Calculated properties

Q: What does r²SCAN give for chalcopyrite ZnSnAs₂(110) (4.1 Å thick film)?
A: The IP is 5.34 eV.

Task: estimate the MS2 result for the (100) surface of Ga2PAs (space group Pmn21) (4.0 Å film).
Answer: IP 5.85 eV

Task: estimate the PBEsol result for the (110) surface of chalcopyrite AgInSe2 (space group I-42d) (10.7 Å film).
Answer: IP 5.62 eV

Task: estimate the PBEsol result for the (11-20) surface of CsNiCl3 (space group P63/mmc) (7.1 Å film).
Answer: IP 5.32 eV

Task: estimate the r2SCAN+D3(BJ) result for an isolated sheet of TiSn₂S₃Se₃ (space group R3, No. 146) (2-layer slab) (remark: doubtful).
Answer: IP 6.36 eV

Task: estimate the PBE result for a (110) film of InP (about 8 Å thick, with Sb for the outermost P).
Answer: IP 4.27 eV

Task: estimate the rSCAN result for the (11-20) surface of wurtzite BeSe (space group P63mc) (14.6 Å film).
Answer: IP 6.29 eV

Q: What does PBE give for an isolated sheet of Sb₂Te₃?
A: The IP is 5.03 eV.